Computed values

Formula	Case	Functional	Internuclear distance of the chlorine-chlorine bond [angstrom]	z − z(top heavy atom of the adsorbate-free surface) [angstrom]
clean anatase TiO2(101)	Cl atom (bonded to Cl) of intact adsorbed Cl2, θ = 0.86 nm⁻²	r²SCAN+rVV10	1.99	2.6